Simulation summary

Crystal	Symmetry	Case	Functional	Remark	Result
glassy In2O3	-	O atom (bonded to 4 In at 2.11 to 2.37 Å) (the higher in coupling of 2 such), quenched, defect-free, sample ID 1	r2SCAN meta-GGA	such values missed their lab check; a learned potential made the glass	quadrupole coupling C_Q of ¹⁷O 1.59 MHz; field-gradient asymmetry η 0.48
Au2 Y1	#139	-	PBEsol + Boltzmann transport	the same calculation in r2SCAN missed its lab check	phonon-limited resistivity at 373 K (along a) 13.8 μΩ cm; phonon-limited resistivity at 373 K (along c) 11.3 μΩ cm; phonon-limited resistivity at 373 K (averaged over directions) 12.9 μΩ cm
the gas-phase protolysis Rh(C2H4)2(acac) + CH3OH → Rh(C2H4)2(CH3O) + Hacac	-	Hacac: acetylacetone (enol), acac: acetylacetonate	ωB97X-D3(BJ)	-	Rh-O distance (reacting bond in the first reactant) 2.05 Å; Rh-O Mayer bond order (reacting bond in the first reactant) 0.72; Hirshfeld charge on the Rh in the first reactant 0.36 e; H-O distance (reacting bond in the second reactant) 0.96 Å; H-O Mayer bond order (reacting bond in the second reactant) 0.98
bcc Mo(110) / 7.2 F atoms per nm² / hcp Ru(0001) junction	-	stacking from bottom to top, 14:15 coincidence cell, strain ≤ 1.4%, close-packed rows rotated by 11° from one crystal to the next	PBEsol + Landauer transport	the same calculation in r2SCAN missed its lab check on sharp joins of pure metals; an idealized interface	specific resistance 1.09 fΩ m²; mean electron reflection probability (incident from the lower Mo) 54.5 %; mean electron reflection probability (incident from the upper Ru) 66.5 %; Landauer conductance per area 0.5547 ×10¹⁵ S/m²